Calculated properties

crystal & space group & case & theory & remark & result \\
\hline
NbSi2 & P6_222 & Al at the Nb position & r2SCAN & not checked against measurements & solution energy (against bulk Al and bulk Nb) 3.32 eV \\
thermal ALD of Ni2Si on Ni-terminated δ-Ni2Si(100) (axes b < a < c) from Ni(Me-amd)2, then SiH3Cl & - & doses: 10 Pa for 2 s then 100 Pa for 10 s, with 5 s purges, Me-amd: N,N'-dimethylacetamidinate & a mean-field microkinetic model on rev-vdW-DF2 (worse than guessing on published processes) & this model missed its lab check; growth from the precursor alone may be false; the precursor already loosens a ligand as it lands; the model has no sink for the precursor's carbon, so any that stays limits growth; saturation is unsure, as dense layers rebuild the surface; by-products leave only because the model's crowding weakens their binding; unlimited, CVD-like growth from an endless supply of gas, off the film's composition & net Ni growth per cycle (100 °C) 500 atoms/nm²; net Si growth per cycle (100 °C) 5.3 atoms/nm² \\
H adsorbed on the Al/Sc-terminated Al3Sc(111) surface with 6.9 preadsorbed Sc atoms per nm² & - & A = 1.16 nm² & rev-vdW-DF2 & the program warned about an electronic state & net Bader charge on the adsorbate -0.79 e; work function change on adsorption -0.03 eV; highest harmonic wavenumber of the adsorbate 987 cm-1 \\
perovskite BaTiO3 with 4 Ba replaced by Nd and 4 Ti by Al in a supercell of 8 formula units & - & one quasi-random supercell, relaxed to zero stress, SG Cc & LDA & not checked against measurements; 4f levels left out & calculated band gap 2.36 eV \\
the reaction Ru(acac)2(CO)2* → Ru(acac)(CO)2* + acac* on Ru(0001) precovered with 7.5 O per nm² & - & 1.59 nm² cell, acac: acetylacetonate & RPBE//rev-vdW-DF2 & only an estimate, as no saddle converged; the reactant is unbound in this method, so this means little & activation barrier from the adsorbed reactant 0.75 eV \\
single Pt_N substitution 2.4 Å below the N-terminated (10-11) surface of ε-TaN & - & - & RPBE on rescaled rev-vdW-DF2 geometries & the same calculation in rev-vdW-DF2 missed its lab check on pure metals; metastable, as a structure with a displaced host atom lies over 1 eV lower & substitution energy (Pt taken from solid Pt, N returned to gaseous NH3 minus 3/2 H2) 5.79 eV; segregation energy (from the like site 4.8 Å deep, negative if this site is favored) -0.24 eV \\
SiC & F-43m & S_C at the C core of the 90° Shockley partial dislocation, Burgers vector 1/6⟨112⟩, line along ⟨110⟩, glide plane (111), core structure: glide set, with the double-period reconstruction, one defect per 12.3 Å of line & HSE06 on r2SCAN geometries & the same calculation in r2SCAN missed its lab check in Si & binding energy to the dislocation (positive if they attract, Fermi level 0.55 eV above the valence band) 0.91 eV; binding energy to the dislocation (positive if they attract, Fermi level 2.23 eV above the valence band) 2.14 eV \\
bare Ag(111) & - & band of the rock of CH3 bonded to N (mixed with the antisymmetric N-C stretch of CH3 bonded to N; the 3rd highest in wavenumber of 3 such; one mode per cell) at the reacting site after the step SiMe3(NMe2) → SiMe3* + NMe2*, 1.2 nm² cell & r2SCAN+rVV10 & the product may have lower forms & share of the named motion in the band 55 % \\
isolated F adatom on a 1T-PtSe2 monolayer & - & - & HSE06+D3(BJ)//r2SCAN+rVV10 & not checked against measurements & adsorption energy from the free atom (negative if bound) -1.816 eV \\
decomposition of SiHCl3* into SiCl3* and H* over Si-terminated C54 TiSi2(111) with CH3CH(CH3)O preadsorbed at 4.4 × 10¹⁴ cm⁻² & - & A = 1.36 nm² & rev-vdW-DF2 & this method missed its lab check on clean surfaces' barriers; the layer has a lower arrangement that the search missed; the barrier may be too high, as the path starts above the reactants' lowest state; the surface itself rearranges; counts from the reactant's rearranged layer; the top may be too high, as its layer is in a higher form than the reactant's; the search may have missed a lower arrangement of the layer; the barrier may be too low, as DFT didn't follow the whole path & energy of the transition state relative to the gas-phase reactant 1.38 eV \\
In-Zn-O in the amorphous phase (In:Zn at. ratio 5:1) & - & O atom (bonded to 3 In; 3.61 Å from the defect) at interstitial H (charge -1; as H on metal; nearest metals In at 1.7 Å, In at 2.5 Å, In at 3.1 Å, In at 3.3 Å and In at 3.4 Å) & LAK on r2SCAN geometries & such values missed their lab check; a learned potential made the glass; usually not the lowest form at this charge; includes a lasting rearrangement of the glass; the sign means little, as η is near 1 & quadrupole coupling C_Q of ¹⁷O 2.67 MHz \\
bare tetragonal SrTiO3(001), TiO2-ended & - & ordered monolayer of the amine C10H6F17N (R-NH2 → RNH2*, R = 1H,1H,2H,2H-perfluorodecyl), surface density 2.2 molecules per nm², 2 in each cell & rev-vdW-DF2 & this kind of calculation missed its lab check; such changes were mostly too negative & change in work function on coating (the step in the vacuum level, with no band bending) -0.97 eV \\
orthorhombic antipolar Hf0.5Zr0.5O2 (space group No. 61, Pbca) containing holmium on 12.5% of its cation sites and charge-balancing oxygen vacancies on 3.12% of its O sites & - & fully relaxed Hf14Zr14Ho4O62 supercell, one special quasi-random structure & HSE06 on r2SCAN+rVV10 geometries & not checked against measurements; 4f levels left out & calculated band gap (counting any defect levels) 5.32 eV \\
diffusion of the pair of substitutional Cu and a vacancy on Al sites along the coincidence interface of Al3Sc(111) with Ta-terminated WC-type TaN(0001) & - & lattices matched 1:4 by surface cells, in-plane rotation 0°, TaN lattice strained to fit by -1.6% and -1.6% & r2SCAN & this method missed its lab check; an idealized interface & segregation energy from the same defect in bulk Al3Sc (negative if bound) 0.60 eV \\
wurtzite ZnO & P63mc & Ce on Zn's site, charge +2 & HSE06 & - & on-site force constant of Ce (softest direction) 15.9 eV/Å²; on-site force constant of Ce (intermediate direction) 22.1 eV/Å²; on-site force constant of Ce (stiffest direction) 22.1 eV/Å² \\
Al3InP4 & P-43m & Co at the Al position, atomically ordered alloy & DD-RSH-CAM & this method missed its lab check on levels & zero phonon line (electron capture at charge 0) 2.20 eV; relaxation energy (electron capture at charge 0) 0.17 eV; mean phonon energy (electron capture at charge 0) 35 meV; lower bound on the Huang Rhys factor (electron capture at charge 0) 4.8; classical barrier to nonradiative capture (electron capture at charge 0) 6.06 eV; emission peak if radiative (electron capture at charge 0) 2.03 eV \\
amorphous In-Zn oxide (In:Zn = 1:1) & - & In atom (bonded to 6 O; 3.55 Å from the defect) at an O vacancy (charge +2; the missing O was bonded to 2 In and 2 Zn; nearest metals In at 2.4 Å, In at 2.7 Å, Zn at 2.7 Å, Zn at 2.7 Å and Zn at 2.7 Å) & LAK on r2SCAN geometries & such values missed their lab check, which had only other elements; a learned potential made the glass & quadrupole coupling C_Q of ¹¹⁵In -203 MHz \\
amorphous In-Ga-Zn oxide (In:Ga:Zn = 10:1:1) & - & In atom (with a share of the trapped electrons; neighbours O at 2.07, 2.13 and 2.13 Å; H at 2.34 Å; nearest metal In at 2.97 Å; 1.66 Å from the defect) at an O vacancy with one H 3.6 Å away (charge -1; as H on metal; the missing O was bonded to 3 In and 1 Zn; the metals nearest to the vacant site are In at 1.7 Å, In at 2.0 Å, In at 2.3 Å, In at 3.5 Å and In at 3.9 Å) & HSE06 on r2SCAN geometries & such values missed their lab check, which had only other elements; a learned potential made the glass; it may ionize in a larger cell; metals trap two of the electrons, and in HSE06 such forms are almost never as stable as charge +1; the sign means little, as η is near 1 & quadrupole coupling C_Q of ¹¹⁵In 219 MHz; field-gradient asymmetry η 0.89 \\
Cu & Fm-3m & Ge solute atom at the (111) surface, 12.4 Å terraces separated by type-A steps on unreconstructed (557), one Ge for every 7.6 Å of step, taking Ge embedded at a topmost-layer Cu site in the terrace center as the reference & RPBE on rescaled PBEsol geometries & not checked against measurements; sensitive to the k-mesh & site energy (in place of a step-edge Cu atom) -0.11 eV; site energy (in place of a top-layer Cu atom at the step's foot) 0.21 eV; site energy (attached to the step as an adatom, with the extra Cu atom at the bulk's energy) 0.10 eV; site energy (as an adatom on the terrace, with the extra Cu atom at the bulk's energy) 0.80 eV \\
an extra Sn atom in hydrogenated amorphous silicon carbonitride (SiCN:H) with 21% H & - & charge +1, mean over cells' lowest sites & r2SCAN & the glass is a bond-switching model; the guest binds to a flaw of the glass in some cells; charge or spin leaves the guest in some cells & Bader charge of Sn 1.33 e; net spin moment 1 μB \\
Ga-Zn-O in the amorphous phase (Ga:Zn at. ratio 2:1) & - & O atom (bonded to 2 Ga and 1 Zn; 2.90 Å from the defect) at an O vacancy (charge +2; the missing O was bonded to 2 Ga and 1 Zn; nearest metals Ga at 2.1 Å, Zn at 2.1 Å, Ga at 2.5 Å, Zn at 2.8 Å and Ga at 3.1 Å) & LAK on r2SCAN geometries & such values missed their lab check; a learned potential made the glass; includes a lasting rearrangement of the glass & quadrupole coupling C_Q of ¹⁷O 3.83 MHz \\
substitutional Mg at the Si site 5.1 Å below the Si/Ti-terminated Ti5Si3(0001) surface & - & - & rev-vdW-DF2 & this method missed its lab check on pure metals; run without spin, though it may be magnetic & substitution energy (Mg taken from solid Mg, Si returned to solid Si) 3.43 eV \\
Mo_Si substitution at the CSL Σ5 (310)[001] symmetric tilt boundary in CaF2-structured NiSi2 & - & one impurity atom per 0.92 nm² & PBEsol & not checked against measurements; may depend strongly on the coverage; the fracture surfaces are metastable; the cut leaves faces that lie above the crystal's plain ones & Rice-Wang change in the work of separation per solute atom (negative if embrittling) (solute at its most stable site on either fracture surface) 0.24 eV \\
quartz (SiO2) & P3_221 & defect pair of Mg at the Si position and B at the Si position, lowest-energy structure taken separately for each charge & r2SCAN & not checked against measurements & transition level above valence band (0/-1) 2.35 eV; pressure coefficient of the transition level's height above the valence band (0/-1) 105 meV/GPa; pressure coefficient of the transition level's depth below the conduction band (0/-1) -12 meV/GPa \\